Computed values

rhombohedral VSn3S8 (No. 166), Sn_S^{×} center (next to 2 Sn and 1 V), 24-atom simulation cell, with respect to the elemental phases by MACE-MPA-0 (machine-learned potential) => defect formation enthalpy ΔH_f 0.52 eV
monoclinic Zr4Pt4SnGeSi2 (No. 6) by DFT (PBEsol) => ΔE_f -1.04 eV atom⁻¹
SrMg4Ga2 (Cmmm), (100) surface, 6.8 Å film by r2SCAN+SOC (remark: doubtful: it includes the strain energy of another functional's geometry) => surface energy γ 0.94 J m⁻²
monoclinic Cu2Ge3O8 (No. 12) by PBEsol+U (remark: not the ground state) => maximum atom-resolved spin moment 0.687 μB